Simulation summary

formula; system; functional; calculated band-gap energy [eV]; observed
chalcopyrite silver aluminum selenide; under biaxial strain of +1% in the (001) plane; DD-RSH-CAM; 2.66; unstrained AgAlSe2 (chalcopyrite, I-42d): band gap 2.55 eV